According to r2SCAN meta-GGA, CaAu6Zn2 (P6/mmm) has an unscreened Drude plasma frequency ħω_p of 6.38 eV, a minimum unscreened plasma energy over polarizations of 5.84 eV, an energy of the lowest plasmon mode of 8.67 eV, a plasmonic figure of merit −ε′/ε″ at 633 nm of 0.65, a total solar absorptance of an opaque surface of 29 % and a light transmittance τ_v of a 10 nm layer of 32 %.